HSE06 hybrid DFT run on Fe4Si3Ti (space group P4/mmm), substitutional Sb on the Si site (site 3 of 3), 1 in 12 finished: ΔE_sub = 4.36 eV
mBEEF run on ordered GeSb2Se1.5Te2.5 (space group Cm), substitutional Bi on the Te site (site 5 of 5), 1 in 15 (remark: doubtful: it includes the strain energy of another functional's geometry) finished: ΔE_sub = 0.52 eV
DFT (PBEsol) run on NaAuGe (space group Imm2), Pd substituting for Au, 1 in 8 finished: ΔE_sub = 0.07 eV
PET-OMat-S (machine-learned potential) run on Al2Ga3N4P (space group Cm), substitutional Sn on the Ga site (next to 4 N), 1 in 9 finished: ΔE_sub = 2.53 eV
r2SCAN meta-GGA run on LaSc2Zn (space group P4/mmm), Lu substituting for Sc, 1 in 16 finished: ΔE_sub = 0.02 eV
AM05 run on Al6CoRh2Ru3 (space group C2/m), substitutional Pt on the Ru site (site 1 of 2), 1 in 6 (remark: doubtful: it includes the strain energy of another functional's geometry) finished: ΔE_sub = -1.18 eV
DFT (PBEsol) run on MnP-type palladium monosilicide (space group Pnma), substitutional Cd on the Pd site, 1 in 16 finished: ΔE_sub = 2.77 eV
r2SCAN+D3(BJ) run on AgO5Se2 (space group P-1), substitutional Cd on the Ag site, 1 in 4 finished: ΔE_sub = -2.37 eV
vdW-DF-cx run on ordered Cd0.8Zn0.2O (space group R3m), substitutional Cu on the Zn site, 1 in 4 (remark: doubtful: it includes the strain energy of another functional's geometry) finished: ΔE_sub = 2.65 eV
HSE06 hybrid DFT run on delafossite CuO2Y (space group R-3m), substitutional Hf on the Cu site, 1 in 7 (remark: doubtful: two programs disagree under PBEsol) finished: ΔE_sub = 0.38 eV
MS0 run on φ-AgIn2 (space group I4/mcm), substitutional Hf on the In site, 1 in 16 (remark: doubtful: it includes the strain energy of another functional's geometry) finished: ΔE_sub = 0.31 eV
DFT (PBEsol) run on RhS3Sb, substitutional Ir on the Rh site in a sheet, 1 in 8 finished: ΔE_sub = 0.36 eV
AM05 run on KAuSe (space group Cmcm), Mg substituting for Au, 1 in 8 (remark: doubtful: it includes the strain energy of another functional's geometry) finished: ΔE_sub = -0.28 eV
WC run on GaIn6 (space group C2/m), substitutional Si on the In site (next to 2 Ga and 10 In), 1 in 24 (remark: doubtful: it includes the strain energy of another functional's geometry) finished: ΔE_sub = 0.86 eV
HSE06 hybrid DFT run on ordered Na0.5Li0.5BeP (space group P-3m1), substitutional Al on the Be site, 1 in 8 (remark: doubtful: it includes the strain energy of another functional's geometry) finished: ΔE_sub = 1.11 eV
AM05 run on AuGa7La2 (space group P-4m2), substitutional Ag on the Au site, 1 in 4 (remark: doubtful: it includes the strain energy of another functional's geometry) finished: ΔE_sub = 0.57 eV
BEEF-vdW run on AlCoIrTi (space group F-43m), substitutional Pt on the Ir site, 1 in 8 (remark: doubtful: it includes the strain energy of another functional's geometry) finished: ΔE_sub = 0.27 eV
r2SCAN+rVV10 run on B3P2Sb (space group P3m1), substitutional Te on the P site (site 4 of 4), 1 in 16 finished: ΔE_sub = 2.93 eV
SevenNet-0 (machine-learned potential) run on NbSi2Ti2 (space group P4/mbm), substitutional Mn on the Ti site, 1 in 12 finished: ΔE_sub = 1.30 eV
optB88-vdW run on GePd2 (space group P31m), substitutional Sb on the Pd site (11-fold site), 1 in 18 (remark: doubtful: it includes the strain energy of another functional's geometry) finished: ΔE_sub = 1.89 eV
PET-OMat-S+D3(BJ) (machine-learned potential) run on stannite copper cadmium tin selenide, substitutional W on the Cu site, 1 in 8 finished: ΔE_sub = 3.04 eV
DFT (PBEsol) run on GaPtSi (space group F-43m), substitutional Cu on the Si site, 1 in 8 finished: ΔE_sub = 0.84 eV
DFT (PBEsol) run on Cu2In2Sb (space group C2/m), substitutional Ni on the Cu site, 1 in 12 finished: ΔE_sub = -0.39 eV
PET-MAD-S 1.6 (machine-learned potential) run on PbSe2 (space group Pa-3), Bi substituting for Se, 1 in 16 finished: ΔE_sub = 1.00 eV
r2SCAN meta-GGA run on 211 MAX phase AlCNb2, substitutional Sn on the Al site, 1 in 8 finished: ΔE_sub = 0.41 eV
PET-OMAD-S (machine-learned potential) run on AgInHfS4 (space group Imma), Ge substituting for In, 1 in 4 finished: ΔE_sub = 0.86 eV
MACE-MPA-0 (machine-learned potential) run on Ta2CrRu (space group Fm-3m), Au substituting for Ru, 1 in 8 finished: ΔE_sub = 2.18 eV
TM run on Rb2LiAsO4 (space group Cmc21), F substituting for O (site 3 of 3), 1 in 24 (remark: doubtful: it includes the strain energy of another functional's geometry) finished: ΔE_sub = 0.10 eV
r2SCAN meta-GGA run on MgHgZn2S4 (space group I-42m), Se substituting for S, 1 in 16 finished: ΔE_sub = 0.29 eV
PET-MAD-S 1.6 (machine-learned potential) run on SrRh2B2 (space group Fddd), Ta substituting for Sr, 1 in 8 finished: ΔE_sub = 4.11 eV
DFT (PBEsol) run on ordered Ta0.75Nb0.25Mo (space group P4/mmm), substitutional Zr on the Ta site (site 3 of 3), 1 in 12 finished: ΔE_sub = 0.56 eV
HSE06 hybrid DFT run on InS2Y4 (space group P2_1/m), substitutional Sn on the In site, 1 in 4 finished: ΔE_sub = -0.53 eV